DFT results

PBE gives body-centered cubic sodium a bulk modulus B0 of 8 GPa. In experiments on Na (Im-3m), the bulk modulus is 6.3 GPa (293 K).
MACE-MPA-0 (machine-learned potential) predicts that Ba2TiSnO6 (P4/mmm) has a second-order elastic constant C44 of 92.22 GPa, a Voigt-Reuss-Hill Poisson ratio ν_VRH of 0.244, a longitudinal wave velocity of the polycrystalline aggregate of 6.407 km/s, a polycrystalline transverse sound velocity of 3.730 km/s and a Debye characteristic temperature from elastic data of 513.1 K.